Pt2Ga3/GaP(110) interface / r2SCAN with HSE06 band edges (remark: this method failed its lab check) / electron barrier 1.39 eV / hole barrier 0.85 eV
TiN on ZnS(110) / r2SCAN / interface energy 1.52 J/m²